Computed values

| Crystal | Case | Theory | Remark | Result |
|---|---|---|---|---|
| baddeleyite-type hafnium(IV) oxide | O<sub>i</sub>-Ti<sub>Hf</sub> complex, charge -2, on the O site with 3 Hf at 2.04 to 2.14 Å, atom: O with 3 Hf at 2.06 to 2.22 Å and 5 O at 2.36 to 2.60 Å, part of the defect | r2SCAN ΔSCF | such values missed their lab check | O 1s XPS chemical shift vs. the mean of all oxygen sites in the defect-free crystal -1.42 eV; O 1s BE shift due to initial-state effects, relative to the pristine bulk value averaged over O sites -1.23 eV; final-state contribution to the O 1s core-level shift relative to the average over O sites in the perfect crystal -0.19 eV |
| α-cristobalite SiO<sub>2</sub>(101) with 4.9 Q³ silanols/nm² | O atom (in Cl3H2HfO3Ti; bonded to H, Hf and Ti) of the adsorbed product of the step Hf-O-H* + TiCl4 → Hf-O-TiCl3* + HCl (earlier: HfCl4 binds at O-H and loses Cl as HCl, then H2O replaces the grafted group's Cl with OH, releasing HCl (three times)), at a coverage of 0.61/nm² | PBEsol ΔSCF on r2SCAN+rVV10 geometries | not checked against measurements; the product may have lower forms | shift in O 1s core ionisation energy relative to oxygen attached to 2 H in H<sub>2</sub>O gas -1.68 eV |
| amorphous mixed oxide of indium, gallium and zinc in the atomic proportions 3:1:1 | O atom (neighbours Zn at 1.95 Å (which has 4 O), In at 2.08 Å (4 O), In at 2.20 Å (6 O), Zn at 2.22 Å (5 O); 2.69 Å from the defect) at an O vacancy holding one H (charge +1; as H on metal; the missing O was bonded to 1 In and 3 Zn; nearest metals In at 2.0 Å, Zn at 2.1 Å, Zn at 2.2 Å, Zn at 2.7 Å and Zn at 3.2 Å) | HSE06 ΔSCF on r2SCAN geometries | not checked against measurements; a learned potential made the glass; without the cell's charged background, about 0.2 eV higher per unit of positive charge | core-electron binding energy shift ΔCEBE of O 1s from the O mean in the defect-free film 0.09 eV |
| amorphous In-Ga-Zn oxide (In:Ga:Zn = 2:1:1) | O atom (neighbours Ga at 1.82 Å (which has 4 O), In at 2.07 Å (5 O), In at 2.17 Å (5 O)), defect-free, quenched sample 5 | HSE06 ΔSCF on r2SCAN geometries | not checked against measurements; a learned potential made the glass | core-electron binding energy shift ΔCEBE of O 1s from the O mean in the defect-free film 0.07 eV |
| low-density a-InGaZnO<sub>4</sub> model with ρ = 5.24 g·cm⁻³ | O atom (neighbours Ga at 1.94 Å (which has 3 O), Zn at 1.95 Å (4 O), In at 2.04 Å (5 O); 2.61 Å from the defect) at an O vacancy holding one H (charge -1; as H on metal; the missing O was bonded to 2 Ga and 1 Zn; nearest metals Ga at 1.4 Å, Ga at 1.4 Å, Zn at 1.9 Å, Ga at 3.8 Å and In at 3.8 Å) | r2SCAN ΔSCF | not checked against measurements; a learned potential made the glass; metals trap two of the electrons, and in HSE06 such forms are almost never as stable as charge +1; without the cell's charged background, about 0.2 eV higher per unit of positive charge | core-electron binding energy shift ΔCEBE of O 1s from the O mean in the defect-free film -0.46 eV |
| a-InZnO (In:Zn = 2:1) | O atom (neighbours Zn at 1.93 Å (which has 4 O), Zn at 2.03 Å (4 O), Zn at 2.05 Å (4 O), In at 2.22 Å (6 O)), quenched, defect-free, sample ID 1 | HSE06 ΔSCF on r2SCAN geometries | not checked against measurements; a learned potential made the glass | core-electron binding energy shift ΔCEBE of O 1s from the O mean in the defect-free film 0.00 eV |
| amorphous In-Ga-Zn oxide (In:Ga:Zn = 1:3:2) | random atom, defect-free | HSE06 ΔSCF on r2SCAN geometries | not checked against measurements; a learned potential made the glass | O 1s XPS binding-energy shift from the element's average in the defect-free film (mean over the 4 sites with a bonding environment of 1 In, 1 Ga and 1 Zn) -0.37 eV; mean Zn 2p core-level binding-energy shift over 12 sites (relative to the Zn mean in the defect-free film) -0.10 eV; Zn 2p core-level shift (CLS) from the mean Zn 2p BE of the defect-free film, minimum across 12 sites -0.47 eV; E<sub>b</sub>(Zn 2p, highest of 12 sites) − E<sub>b</sub>(Zn 2p, defect-free film mean) 0.36 eV; 1σ spread of the Zn 2p core-level binding-energy shift over 12 sites 0.22 eV; Zn 2p core-level shift (CLS) averaged over the 5 sites with 4 O as bonded neighbours and referenced to the mean Zn binding energy in the defect-free film -0.15 eV |
| Si(111) slab with every first-layer Si singly terminated by H | O atom (in H2O4Ru; bonded to Ru, and to 2 Si of the surface; one of 2 alike) of reacted RuO4 (split into Ru (on Si), 2 × OH (with H from the slab, on Si) and 2 × O (on Si)), at a coverage of 0.87/nm² | r2SCAN ΔSCF on r2SCAN+rVV10 geometries | not checked against measurements; other products may be lower; less sure, as electrons probably drifted into a level that the hole pulls down | O 1s CLS vs. Ru-bonded O in gas-phase RuO<sub>4</sub> -3.02 eV; electronic relaxation part of the oxygen 1s XPS shift, referenced to O attached to Ru in RuO<sub>4</sub> vapour -1.48 eV |
| a-InGaO (In:Ga = 1:5) | O atom (of a hydroxyl; neighbours Ga at 1.86 Å (which has 4 O), Ga at 1.96 Å (5 O); H at 0.982 Å; 0.98 Å from the defect) at interstitial H (charge +1; as a hydroxyl; nearest metals Ga at 2.3 Å, Ga at 2.4 Å, Ga at 2.5 Å, Ga at 2.8 Å and Ga at 3.4 Å) | LAK ΔSCF on r2SCAN geometries | a learned potential made the glass; includes a lasting rearrangement of the glass; without the cell's charged background, about 0.2 eV higher per unit of positive charge | core-electron binding energy shift ΔCEBE of O 1s from the O mean in the defect-free film 1.47 eV |
| bare MgO(100) | O atom (bonded to C, and to Mg of the surface) of intact adsorbed HCOOH, coverage 0.71 per nm² | HSE06 ΔSCF on r2SCAN+rVV10 geometries | not checked against measurements; at best metastable, as a reacted form is lower | O 1s CLS vs. C-bonded O in gas-phase HCOOH -3.92 eV |
| all-amorphous HfO<sub>2</sub>-on-SiO<sub>2</sub> stack | O atom (bonded to 2 Si at 1.64 to 1.81 Å and 1 Hf at 2.21 Å; 2.2 Å from the defect's centre; 1.8 Å into the amorphous SiO2 from the interface) at interstitial H (charge -1; 0.9 Å into the amorphous SiO2 from the interface) in a stack | HSE06 ΔSCF | atoms' shifts narrowly missed their lab check; one small model of the interface | E<sub>B</sub>(O 1s, with defect) − E<sub>B</sub>(O 1s, same atom without defect) 1.31 eV |
| amorphous mixed oxide of indium, gallium and zinc in the atomic proportions 1:2:1 | hydroxyl's O at interstitial H (charge -1; with two electrons trapped on metals) | HSE06 ΔSCF on r2SCAN geometries | a learned potential made the glass; without the cell's charged background, about 0.2 eV higher per unit of positive charge; some sites may ionize in a larger cell; most sites include a lasting rearrangement of the glass; most sites are probably less stable than at charge +1 | mean O 1s core-level binding-energy shift over 16 sites (relative to the O mean in the defect-free film) 0.97 eV; O 1s core-level shift (CLS) from the mean O 1s BE of the defect-free film, minimum across 16 sites -0.14 eV; E<sub>b</sub>(O 1s, highest of 16 sites) − E<sub>b</sub>(O 1s, defect-free film mean) 1.96 eV; average O 1s BE shift for the 3 sites with 1 Ga and 1 Zn nearest neighbors (vs. the O mean in the defect-free film) 0.90 eV; average O 1s BE shift for the 5 sites with 1 In and 1 Ga nearest neighbors (vs. the O mean in the defect-free film) 0.74 eV |